Computed values

Q: What does HSE06 give for Na2Nb2SeS3 (space group P3m1)?
A: The calculated Eg is 1.07 eV.

Q: What does r²SCAN+rVV10 give for C12H26Br2CaN6O8 (space group P-1, No. 2)?
A: The calculated Eg is 4.61 eV.

Q: What does HSE06 give for EuRbBr3 (space group I4/mcm, No. 140)?
A: The calculated Eg is 2.94 eV.

Q: What does HSE06 give for RaAl2S4 (space group Cccm)?
A: The calculated Eg is 4.88 eV.